Simulation summary

[HSE06 hybrid DFT] rhombohedral AsP7 (#146): energy of formation = 0.06 eV/atom
[HSE06 hybrid DFT] trigonal HfBeAs2 (#156): calculated band gap = 0.00 eV
[r2SCAN meta-GGA] L12 Co3Pt, (111) facet: surface energy = 2.06 J/m2
[r2SCAN, of the electrons alone, at long wavelengths] cubic CaPb3Te4 (#221): birefringence = 0.000, refractive index = 4.240
[r2SCAN meta-GGA] antiperovskite Ca3TlN: energy of formation = -0.76 eV/atom
[Boltzmann transport at a constant relaxation time (r2SCAN's bands fitted to HSE06's, with spin-orbit coupling)] orthorhombic ordered TlTe0.5S0.5 (#69), temperature: 300, bands: hse06, doping: 20: Seebeck coefficient with 10²⁰ holes per cm³ at 300 K from the bands alone = 92 μV/K, conductivity mass with 10²⁰ holes per cm³ at 300 K = 0.42 mₑ, complexity factor with 10²⁰ holes per cm³ at 300 K = 2.2, peak power factor with holes at 300 K for 10 fs = 6.3 μW/(cm K²), peak power factor with holes at 300 K for 10 fs along the best axis = 15.2 μW/(cm K²), ratio of the best axis's peak power factor with holes at 300 K to the worst axis's at that doping = 10.5
[HSE06 hybrid DFT] rhombohedral Sr2InO(OH)3 (#160): calculated least direct gap = 2.47 eV
[r2SCAN meta-GGA] K2HfO3 (Cmcm), (110) surface: surface energy = 0.42 J/m2